We ran ωB97X-D3(BJ) on gaseous Mo(CO)5(SMe2) (name: pentacarbonyl(dimethyl sulfide)molybdenum) and found that its shortest centre–ligand Mo–C bond distance is 1.992 angstrom, its maximum Mo–C distance (central atom to ligand) is 2.058 angstrom, its Mo–S interatomic distance is 2.528 angstrom, its smallest carbon–molybdenum–carbon angle is 89 deg, its θ$_{max}$(C–Mo–C) is 180 deg and its minimum C-Mo-S angle is 89 deg.